Within r2SCAN+rVV10, the etch step (*N)2SiF2 + F2(g) → (*N)SiF3 + *NF (F2 breaking the Si-N back bond; once the site has reacted with 1 HF) on a-Si₃N₄ (4.3 F nm⁻², 4.3 NH nm⁻²) (at the Si atom initially bonded to two F (1.58, 1.58 Å) and two N (1.72, 1.74 Å), 1.74 Å bond cleaved, 1.16 nm² surface cell) (remark: one patch of a glass that a learned potential made; one site of one small amorphous model; the surface is metastable, as it has a lower form) is found to have a highest occupied level of the slab (before the step, relative to vacuum) of -6.28 eV and a lowest unoccupied level of the slab (before the step, relative to vacuum) of -2.10 eV.

the surface reaction RuOF₄_ads → RuOF₃_ads + F_ads on Ru(0001) with 15.7 × 10¹⁴ cm⁻² of preadsorbed Zn (simulation cell of 1.02 nm² in the surface plane) was studied in harmonic transition-state theory on r2SCAN+rVV10//rev-vdW-DF2 (remark: the same calculation in rev-vdW-DF2 missed its lab check on clean surfaces' barriers; the barrier may be far too high, as the path may not begin at the reactant's lowest pose; may be too fast, as any rise to the separated fragments isn't counted), where its log10 of the reaction probability per collision from the gas (300 °C) equals 0.0.

Ir(CH₂CHCH₂)(CO)₃ adsorbed on Ir(211) with a precoverage of 7.7 NH nm⁻² (simulation cell of 1.82 nm² in the surface plane) was studied in rev-vdW-DF2 (remark: an adsorbed state may be short-lived; it may split as it lands), where its shortest bond from adsorbate Ir to surface Ir equals 2.68 Å, its shortest bond from adsorbate C to surface Ir equals 1.97 Å, its longest Ir-C bond length within the adsorbate equals 2.16 Å, its longest C-C bond length within the adsorbate equals 1.48 Å and its C-O bond length within the adsorbate equals 1.19 Å.

Within DFT-r2SCAN, interstitial F at the perfect screw dislocation in Ge (space group Fd-3m) (Burgers vector 1/2⟨110⟩, line along ⟨110⟩, core structure: glide set, reconstructed with a double period, one defect per 16.1 Å of line) (remark: this method missed its lab check in Si) is found to have a binding energy to the dislocation (positive if they attract, Fermi level 0.05 eV above the valence band) of 1.00 eV and a binding energy to the dislocation (positive if they attract, Fermi level 0.15 eV above the valence band) of 0.80 eV.